Calculated properties

According to r²SCAN-L, a vanadium-for-Ti substitution in W2Ti (Fd-3m) (1 out of 8) has a D(E) averaged from about 0.4 eV below to about 0.4 eV above E_F of 0.538 states/eV per atom.

According to r2SCAN meta-GGA, a neutral Ar interstitial defect in Ru2La3 (R-3c) (La-rich limit, 30-atom supercell) (remark: doubtful: the cells may differ in a second way, such as a distortion that only some of them made, so their differences needn't come from the stated change) has a defect formation enthalpy ΔH_f of 1.94 eV.

At the r²SCAN+D3(BJ)-ATM+SOC level, the (001) surface of Mg3WN3 (Cmcm) (6.6 Å film) shows a D(E) averaged from about 0.2 eV below to about 0.2 eV above E_F of 0.233 states/eV per atom.

According to HSEsol, the (001) surface of Rh5NiIn6 (P2/m) (13.7 Å film) (remark: doubtful: the k-mesh, or the interpolation on it, may be too coarse) has a work function of 4.70 eV.

At the r²SCAN+SOC level, In8AgCa2 (P4/mmm) shows a D(E) averaged from about 0.4 eV below to about 0.4 eV above E_F of 0.413 states/eV per atom.

At the GGA-PBEsol level, a (100) slab of Pd2ThGe2 (I4/mmm) (6.4 Å slab) shows a work function of 4.19 eV.

According to SOGGA, Cu3Ir2 (R-3m) has a calculated energy gap of 0.00 eV.

According to r2SCAN meta-GGA, a Ge-for-Si substitution (site 2 of 4) in WSi4C5 (P3m1) (1 out of 16) has a lattice parameter along the a axis of 3.097 Å, a c of 13.16 Å, a mean dopant-site bond length (CN = 4) of 1.954 Å and a volumetric strain based on volume per atom of 0.716 %.